First-principles data

HSE06 on r2SCAN geometries gives an In atom (bonded to 5 O and 1 H; to 6 O without the defect; 2.05 Å from the defect) at an O vacancy holding one H (charge -1; as H on metal; the missing O was bonded to 4 In; nearest metals In at 2.0 Å, In at 2.2 Å, In at 2.3 Å, In at 2.6 Å and Zn at 3.5 Å) in a-In-Zn-O (cation ratio In:Zn = 2:1) (remark: such values missed their lab check, which had only other elements; a learned potential made the glass; it may ionize in a larger cell; metals trap two of the electrons, and in HSE06 such forms are almost never as stable as charge +1) a C_Q (e²qQ/h) of ¹¹⁵In of -110 MHz.